KRhP in P4/nmm was studied in vdW-DF3-opt2, where its density equals 3.70 g/cm³, its energy above the convex hull of competing phases equals -13 meV/atom and its density of states at the Fermi level equals 0.57 per eV per atom.

Within DFT (r2SCAN), Cs₃GdO₃ in C2/m is found to have a density of 5.23 g/cm³, an energy above the convex hull of competing phases of 35 meV/atom and an E_coh of 4.14 eV/atom.

Within r2SCAN+rVV10, SrAl2S4 in Cccm is found to have a density of 2.75 g/cm³, an energy above the convex hull of competing phases of 10 meV/atom and an E_coh of 4.80 eV/atom.

TaReO₆ in P1̄ (without spin polarization) was studied in r2SCAN+rVV10, where its density equals 7.48 g/cm³ and its E_coh equals 6.47 eV/atom.

Within DFT (r2SCAN), CsRbSn₂I₅Cl in Pmc2₁ is found to have a density of 4.25 g/cm³, an energy above the convex hull of competing phases of 14 meV/atom and an E_coh of 2.69 eV/atom.

Within DFT (r2SCAN), AcGaGe in P-3m1 is found to have a density of 7.90 g/cm³, an E_coh of 4.20 eV/atom and a density of states at the Fermi level of 0.219 per eV per atom.

Within r2SCAN+rVV10, SrCuScTe₃ in Cmcm is found to have a density of 5.83 g/cm³, an energy above the convex hull of competing phases of -7 meV/atom and an E_coh of 4.27 eV/atom.

Within r2SCAN+U, La₂CoAlO₆ in R3̄ is found to have a density of 6.99 g/cm³ and an energy above the convex hull of competing phases of -1 meV/atom.

Within DFT (PBE), YNiSn in Pnma is found to have a density of 7.17 g/cm³, an energy above the convex hull of competing phases of -82 meV/atom, an E_coh of 4.73 eV/atom and a density of states at the Fermi level of 0.58 per eV per atom.

Within DFT (r2SCAN), LiBe3AlO5 in P3m1 is found to have a density of 3.20 g/cm³, an energy above the convex hull of competing phases of 21 meV/atom and an E_coh of 6.03 eV/atom.

Within DFT (PBEsol), cubic antiperovskite Ca₃PbO is found to have a density of 5.16 g/cm³ and a density of states at the Fermi level of 0.01 per eV per atom.

Within r2SCAN+rVV10, Mg₃PCl₃ in Pm3̄m is found to have a density of 2.49 g/cm³, an energy above the convex hull of competing phases of 44 meV/atom and an E_coh of 3.53 eV/atom.

Within r2SCAN+rVV10, LiNiN in P6̄m2 is found to have a density of 3.55 g/cm³ and an E_coh of 3.85 eV/atom.

Experimentally, ThOS (P4/nmm) has a density of 8.78 g/cm³ (tetragonal). ThOS (thorium oxysulfide) in P4/nmm was studied in DFT (r2SCAN), where its density equals 8.68 g/cm³, its energy above the convex hull of competing phases equals -110 meV/atom and its E_coh equals 7.27 eV/atom.

Within r2SCAN+rVV10, calcite-type gallium borate is found to have a density of 5.02 g/cm³, an energy above the convex hull of competing phases of -39 meV/atom and an E_coh of 5.98 eV/atom.

CeCuAs₂ in P4/nmm was studied in r2SCAN+rVV10, where its density equals 7.56 g/cm³, its energy above the convex hull of competing phases equals -42 meV/atom and its E_coh equals 4.61 eV/atom.

KBeSb in P63/mmc was studied in r2SCAN+rVV10, where its density equals 3.45 g/cm³, its energy above the convex hull of competing phases equals 20 meV/atom and its E_coh equals 2.89 eV/atom.

Within r2SCAN+rVV10, CaLa₂Pt₂ in Pmmn is found to have a density of 8.23 g/cm³, an energy above the convex hull of competing phases of 23 meV/atom, an E_coh of 5.56 eV/atom and a density of states at the Fermi level of 0.88 per eV per atom.

Within r2SCAN+rVV10, SrBNCl₂ in R3m is found to have a density of 2.83 g/cm³, an energy above the convex hull of competing phases of 47 meV/atom and an E_coh of 5.41 eV/atom.

O3-NaScO₂ in R3̄m was studied in DFT (r2SCAN), where its density equals 3.58 g/cm³, its energy above the convex hull of competing phases equals -197 meV/atom and its E_coh equals 5.81 eV/atom.

As measured, CaCN2 (hexagonal, R-3m) has a density of 2.29 g/cm³ (298 K). CaCN2 in Pnma was studied in DFT (r2SCAN), where its density equals 2.37 g/cm³, its energy above the convex hull of competing phases equals 9 meV/atom and its E_coh equals 5.83 eV/atom.

As measured, Na2GeS3 (monoclinic, P21/c) has a density of 2.51 g/cm³. Na2GeS3 in Cmc21 was studied in r2SCAN+rVV10, where its density equals 2.42 g/cm³, its energy above the convex hull of competing phases equals 32 meV/atom and its E_coh equals 3.56 eV/atom.

NpHg₂Cd₂ in R3̄m was studied in DFT (r2SCAN), where its density equals 11.75 g/cm³, its energy above the convex hull of competing phases equals 28 meV/atom, its E_coh equals 1.67 eV/atom and its density of states at the Fermi level equals 0.39 per eV per atom.

Experimentally, SmCoO3 (Pnma) has a density of 8.04 g/cm³ (perovskite, from unit-cell volume). Within DFT (r2SCAN), samarium cobaltite perovskite is found to have a density of 8.09 g/cm³ and an energy above the convex hull of competing phases of -37 meV/atom.

Within r2SCAN+rVV10, PbCuI₃ in C2/m is found to have a density of 5.92 g/cm³, an energy above the convex hull of competing phases of 50 meV/atom and an E_coh of 2.79 eV/atom.

pyrochlore Sm₂Hf₂O₇ was studied in DFT (r2SCAN), where its density equals 8.63 g/cm³ and its energy above the convex hull of competing phases equals -37 meV/atom.

LaRuCuSn₂ in P4/nmm was studied in DFT (r2SCAN), where its density equals 8.22 g/cm³, its energy above the convex hull of competing phases equals 76 meV/atom, its E_coh equals 4.52 eV/atom and its density of states at the Fermi level equals 0.71 per eV per atom.

BaPbTeO₆ in P312 was studied in r2SCAN+rVV10, where its density equals 6.39 g/cm³, its energy above the convex hull of competing phases equals -20 meV/atom and its E_coh equals 4.47 eV/atom.

Experiment gives IrSi (Pnma) a density of 13.065 g/cm³ (X-ray). orthorhombic iridium monosilicide was studied in DFT (r2SCAN), where its density equals 12.95 g/cm³, its energy above the convex hull of competing phases equals -29 meV/atom, its E_coh equals 6.61 eV/atom and its density of states at the Fermi level equals 0.36 per eV per atom.

Within DFT (r2SCAN), Cs₂Li₃GaO₄ in Ibam is found to have a density of 4.69 g/cm³, an energy above the convex hull of competing phases of -26 meV/atom and an E_coh of 3.95 eV/atom.

Na₂Zr₆N₇ in P3̄m1 was studied in r2SCAN+rVV10, where its density equals 5.65 g/cm³, its energy above the convex hull of competing phases equals 30 meV/atom, its E_coh equals 6.50 eV/atom and its density of states at the Fermi level equals 0.27 per eV per atom.

In the lab, PuAl4 (Imma) shows a density of 6.117 g/cm³ (X-ray density). PuAl₄ in Imma was studied in DFT (r2SCAN), where its density equals 6.22 g/cm³, its energy above the convex hull of competing phases equals -8 meV/atom, its E_coh equals 3.84 eV/atom and its density of states at the Fermi level equals 0.67 per eV per atom.